Sc₂Ni₃Ga₅ in Cmc2₁, (011) surface, NM calculation by DFT-r2SCAN -> E_surf 1.58 J m-2
Al2CS in R-3m by diffusion Monte Carlo on cohesion (with LDA's fixed nodes, against r2SCAN+rVV10) -> change in cohesive energy on going from DFT to diffusion QMC -0.13 eV/atom
Cu₃Mo₂O₉ in P1̄, (110) surface by DFT-r2SCAN -> E_surf 0.44 J m-2
YMn2B6 in Immm, double counting: fixed, kelvin: 600 by r2SCAN+DMFT at 600 K with a fixed double counting -> percentage of magnetic-ion-derived states at the poorer edge of the DMFT gap Eg, reported as 0 if Eg is zero or set by a wide band 0.00 %
MnSbO3 in Pnma by r2SCAN+U -> atomic volume 15.1 Å3/atom
MnSn₄ in I4/mmm by r2SCAN+rVV10 -> net spin moment 0.69 μB/atom
ordered BeSn₀.₅Si₀.₅P₂ in I4̄ by DFT-HSE06 -> theoretical band-gap energy 1.63 eV
sodium uranate(V) in Pnma, (100) surface by DFT-r2SCAN -> E_surf 1.09 J m-2